Simulation summary

- orthorhombic Ta2SiGe [Pmmm, orthorhombic]: r²SCAN formation energy -0.13 eV/atom
- rhombohedral MnHf3NbTa [R3m, rhombohedral]: r²SCAN (remark: doubtful: it includes the strain energy of another functional's geometry) formation energy 0.21 eV/atom
- CuZn7O8 [Amm2]: MACE-MPA-0 (machine-learned potential) formation energy -1.43 eV/atom
- monoclinic AlGaInN3 [Cm, monoclinic]: PET-MAD-S 1.6 (machine-learned potential) formation energy -0.77 eV/atom